With r2SCAN meta-GGA, we obtain for cubic BAs (F-43m) (on the r2SCAN+rVV10 structure) an ε∞ of 9.30.